Task: estimate the an independent-particle absorption spectrum (r²SCAN, shifted to HSE06's gap) result for Ta3N5 (Cmcm).
Answer: birefringence Δn at 589 nm 0.174, n at 589 nm 3.21 and calculated absorption onset offset E_onset − E_g 0.22 eV

Q: What does r²SCAN, at 0 K, by one route give for LiGaSi₂O₆ (C2)?
A: The spontaneous polarisation is 0.9 μC cm⁻².

Task: estimate the DFT (r2SCAN) result for LaMgNSe (P3m1).
Answer: theoretical density 4.87 g/cc, energy relative to competing phases 70 meV per atom and cohesive energy 4.85 eV/atom

Q: What does G0W0 with spin-orbit coupling give for NaPbF₃ (R3c)?
A: The calculated band gap is 7.05 eV.